Calculated properties

DFT-PBEsol run on single Ag atom adsorbed on Hf(0001) finished: distance to the nearest Hf atom (at the easiest hop's saddle) = 2.74 Å, height above the clean surface's outermost atom (at the easiest hop's saddle) = 2.12 Å, magnitude of its Hirshfeld spin moment (at the easiest hop's saddle) = 0.00 μB
r2SCAN+rVV10 run on isolated F adatom on a 1T-HfS2 monolayer (remark: may depend on the cell and k-mesh) finished: distance to the nearest Hf atom (at the easiest hop's saddle) = 2.02 Å, height above the clean surface's outermost atom (at the easiest hop's saddle) = 0.61 Å, Bader charge (at the easiest hop's saddle) = -0.72 e, magnitude of its Hirshfeld spin moment (at the easiest hop's saddle) = 0.03 μB